Calculated properties

In the lab, MgS (Fm-3m) shows a formation enthalpy of -346 kJ/mol (298.15 K). Within DFT-r2SCAN, NiAs-type magnesium sulfide is found to have a formation energy of -1.66 eV atom⁻¹.